First-principles data

compound; case; functional; remark; result
single Ta dopant replacing a host atom 4.3 Å under the Rh(111) surface; -; r²SCAN+rVV10 on rescaled rev-vdW-DF2 geometries; "the same calculation in rev-vdW-DF2 missed its lab check on pure metals; the slab may have a lower magnetic state"; substitution energy (Ta taken from solid Ta, Rh returned to solid Rh) -2.18 eV
F_Si defect 3.3 Å beneath the Ni/Si-terminated (010) surface of NiSi; axes b < a < c; r²SCAN+rVV10 on rescaled rev-vdW-DF2 geometries; "the same calculation in rev-vdW-DF2 missed its lab check on pure metals; run without spin, though it may be magnetic"; "substitution energy (F taken from gaseous HF minus ½ H2, Si returned to solid Si) 2.65 eV; segregation energy (from the like site 5.0 Å deep, negative if this site is favored) -0.03 eV"
single F_Mo defect on a site 0.7 Å under the stepped (321) surface of Mo; F relaxes off the site; BEEF-vdW on rescaled rev-vdW-DF2 geometries; "the same calculation in rev-vdW-DF2 missed its lab check on pure metals; metastable, as the impurity lies lower away from the site"; "substitution energy (F taken from gaseous HF minus ½ H2, Mo returned to solid Mo) 0.06 eV; segregation energy (from the like site 4.0 Å deep, negative if this site is favored) -3.76 eV"
W substituting for one Si atom at a depth of 0.5 Å in Si-terminated tetragonal MoSi2(112); -; BEEF-vdW on rescaled rev-vdW-DF2 geometries; "the same calculation in rev-vdW-DF2 missed its lab check on pure metals; metastable, as a structure with a displaced host atom lies lower"; "substitution energy (W taken from solid W, Si returned to solid Si) 2.39 eV; segregation energy (from the like site 4.4 Å deep, negative if this site is favored) -0.11 eV"
single Pt dopant replacing a host atom 0.7 Å under the Ru(10-10) surface; -; r²SCAN+rVV10 on rescaled rev-vdW-DF2 geometries; the same calculation in rev-vdW-DF2 missed its lab check on pure metals; "substitution energy (Pt taken from solid Pt, Ru returned to solid Ru) -0.43 eV; segregation energy (from the like site 4.6 Å deep, negative if this site is favored) -0.35 eV"
S-substituted CoSi2(111) (Si-terminated, one Si → S, site depth 4.5 Å); -; r²SCAN+rVV10 on rescaled rev-vdW-DF2 geometries; "the same calculation in rev-vdW-DF2 missed its lab check on pure metals; the thin clean slab is slightly more stable with its upper planes slid"; "substitution energy (S taken from gaseous H2S minus H2, Si returned to solid Si) 0.98 eV; segregation energy (from the like site 6.1 Å deep, negative if this site is favored) 0.01 eV"
single Si dopant replacing a host atom 2.2 Å under the Ir(111) surface; -; r²SCAN+rVV10 on rescaled rev-vdW-DF2 geometries; the same calculation in rev-vdW-DF2 missed its lab check on pure metals; "substitution energy (Si taken from solid Si, Ir returned to solid Ir) -0.81 eV; segregation energy (from the like site 4.4 Å deep, negative if this site is favored) -0.51 eV"
O in place of one Si atom in the top plane of the Si-terminated C49-TiSi2(021) surface; axes a < c < b, O relaxes off the site; RPBE on rescaled rev-vdW-DF2 geometries; "the same calculation in rev-vdW-DF2 missed its lab check on pure metals; the real surface would probably be partly covered by its own adatoms"; "substitution energy (O taken from gaseous H2O minus H2, Si returned to solid Si) -0.85 eV; segregation energy (from the like site 5.4 Å deep, negative if this site is favored) -2.75 eV"